[DFT (r2SCAN)] cubic Y2O3 [Ia-3], N on O's site next to interstitial H, charge 0, C1 symmetry, local vibrational mode: the highest of 3, mainly a stretch of N-H: harmonic wavenumber = 3279 cm-1, harmonic wavenumber (D in place of the defect's H) = 2395 cm-1, harmonic wavenumber (¹⁵N in place of ¹⁴N at the defect's N) = 3272 cm-1
[harmonic transition-state theory on rev-vdW-DF2] the reaction AlCl3* → AlCl2* + Cl* on Al/Ni-terminated NiAl(110) precovered with 22.4 Ni per nm², 0.94 nm² cell (remark: this method missed its lab check on clean surfaces' barriers; may be too fast, as any rise to the separated fragments isn't counted): log10 of the reaction probability per collision from the gas (300 °C) = 0.0
[HSE06 at r2SCAN's lattice] wurtzite gallium(III) nitride, boron–fluorine complex (B(Ga)–F(i)), 0 charge state, slightly distorted from Cs to C1 symmetry: bond length B-F (at the defect) = 1.376 Å
[ωB97X-D3(BJ)] pre-reaction complex of the gas-phase ligand exchange Hf(CH3O)2(CH3)2 + Al(CH3)3 → Hf(CH3O)(CH3)3 + Al(CH3O)(CH3)2, spin multiplicity 1: entropy at 298 K and 1 bar relative to the separated reactants = -197.1 J/(mol K), Hf-Al distance (additional bond between the two reactants) = 2.68 Å, Hf-Al Mayer bond order (additional bond between the two reactants) = 0.24, Hf-C distance (additional bond between the two reactants) = 2.63 Å, Hf-C Mayer bond order (additional bond between the two reactants) = 0.31, C-Al distance (additional bond between the two reactants) = 2.05 Å